{"formula": "gaseous Ti(NEt2)4", "case": "name: tetrakis(diethylamido)titanium", "xc": "ωB97X-D3(BJ)", "shortest Ti-N distance (center to ligand) [Å]": 1.895, "longest Ti-N distance (center to ligand) [Å]": 1.913, "smallest N-Ti-N angle [degrees]": 107, "largest N-Ti-N angle [degrees]": 113}